Computed values

We ran HSE on O6RaRu2 (#162) and found that its calculated electronic band gap is 2.17 eV.

When Ba2InZn2 (#65) is calculated with r²SCAN, the real part of the relative permittivity at 633 nm is -8.1 and the imaginary permittivity ε″ at 633 nm is 13.

We ran r²SCAN on K2BiInO4 (P2/m) and found that its electron density-of-states effective mass is 0.65 m_0, its CB effective density of states at 300 K is 1.3e+19 per cm³, its spacing of the two lowest CBs is 1.15 eV, its hole effective mass is 1.8 m_0, its valence-band density-of-states effective mass is 2.0 m_0 and its valence band effective density of states Nv at 300 K is 7e+19 per cm³.

We ran r2SCAN with spin–orbit coupling on CdCl5K2Tl (#71) and found that its spin splitting of the valence band is 0.00 meV, its valence-band spin-splitting strength αv is 0.00 eV Å, its spin splitting of the conduction band is 0.00 meV and its spin-splitting parameter α of the conduction band is 0.00 eV Å.

When Au3Pd12Ti (#123) is calculated with r²SCAN, the partial DOS of Ti 3d states at EF per eV and Ti atom is 0.64, the partial DOS of Pd 4d states at EF per eV and Pd atom is 1.07 and the partial DOS of Au 5d states at EF per eV and Au atom is 0.22.

We ran r²SCAN on Hf2Nb3P2 (C2/m) and found that its interband contribution to ε2 at 3 eV is 17 and its interband contribution to ε2 at 5 eV is 12.

When TlLaSe2 (P63/mmc) is calculated with r2SCAN with spin–orbit coupling, the spin splitting of the valence band is 0.00 meV, the valence-band spin-splitting strength αv is 0.00 eV Å, the spin splitting of the conduction band is 0.00 meV and the spin-splitting parameter α of the conduction band is 0.00 eV Å.

We ran HSE on TlBeCrS3 (Cmcm) and found that its calculated Eg^dir is 1.83 eV and its calculated band-gap energy (incl. SOC) is 1.68 eV.

When F6HoNaRb2 (#87) is calculated with HSE (remark: 4f levels left out), the calculated electronic band gap is 8.89 eV.

We ran r²SCAN on Al2BaO6Ti (#15) and found that its CBM effective mass is 36.00 m_0.

We ran r²SCAN on DyP5 (#11) and found that its electron effective mass at 18° from the normal to the bc plane is 0.34 m_0, its electron effective mass at 18° from the c axis is 0.45 m_0 and its electron effective mass along the b axis is 1.1 m_0.

When BaFe2O7Si2 (#14) is calculated with r2SCAN+U, the CBM effective mass is 0.50 m_0.

When caesium cyanate (CsOCN) (#46) is calculated with r²SCAN, the CBM effective mass is 0.55 m_0.

We ran r²SCAN on Ba2In3Pt4Sb (#115) and found that its 5p orbital population per In atom (occupied states) is 2.1, its In 5p-band center vs. EF (occupied states) is -3.02 eV, its 5s orbital population per Sb atom (occupied states) is 1.6, its Sb 5s-band center vs. EF (occupied states) is -9.76 eV, its 5p orbital population per Sb atom (occupied states) is 3.5 and its Sb 5p-band center vs. EF (occupied states) is -3.51 eV.

We ran r²SCAN on BIrLaRh2 (#123) and found that its D(EF) is 0.61 per eV per atom.

We ran r²SCAN on B4O11Sc2Sr2 (#2) and found that its formation energy per atom is -3.17 eV per atom.